Within r2SCAN+rVV10 with HSE06 band edges, a vertical BiOI/MoSi₂N₄ heterostructure of monolayers is found to have an electron barrier from the lower sheet into the upper of -1.205 eV.
a vertical PtSSe/MoS₂ heterostructure of monolayers was studied in r2SCAN+rVV10 with HSE06 band edges, where its electron barrier from the lower sheet into the upper equals 0.247 eV.
a vertical HfSeS/PdS₂ heterostructure of monolayers was studied in r2SCAN+rVV10 with HSE06 band edges, where its electron barrier from the lower sheet into the upper equals -0.711 eV.
Within r2SCAN+rVV10 with HSE06 band edges, a vertical PtTeS/MoSeS heterostructure of monolayers is found to have an electron barrier from the lower sheet into the upper of -0.838 eV.
Within r2SCAN+rVV10 with HSE06 band edges, a vertical In2Se3-tet/GeS heterostructure of monolayers is found to have an electron barrier from the lower sheet into the upper of -0.894 eV.
a vertical WTe₂/PtSeTe heterostructure of monolayers was studied in r2SCAN+rVV10 with HSE06 band edges, where its electron barrier from the lower sheet into the upper equals 0.044 eV.
Within r2SCAN+rVV10 with HSE06 band edges, a vertical MgPSe₃/WSe₂ heterostructure of monolayers is found to have an electron barrier from the lower sheet into the upper of -0.053 eV.
MoTe2 on phosphorene was studied in r2SCAN+rVV10 with HSE06 band edges, where its electron barrier from the lower sheet into the upper equals 0.047 eV.